We ran r²SCAN on FeReP [Pnma, no. 62] and found that its largest site-resolved magnetic moment is 3.07 μB, its J<sub>s</sub> is 0.00 T, its modulus of the electron spin polarization P(E<sub>F</sub>) is 0.0 % and its energy of the lowest non-ferromagnetic order relative to the ferromagnetic state is -36 meV per magnetic atom.
When AuCs<sub>2</sub>Cl<sub>4</sub> [Cmmm, no. 65] is calculated with HSEsol, the magnetic moment is 0.00 μB per atom.
We ran r²SCAN on MnNa<sub>2</sub>S<sub>3</sub> [C2/m, no. 12] and found that its calculated E<sub>gap</sub> is 1.07 eV.
We ran r²SCAN on CaGeF<sub>6</sub> [P4<sub>2</sub>/mcm, no. 132] and found that its r2SCAN high-frequency relative permittivity is 2.17.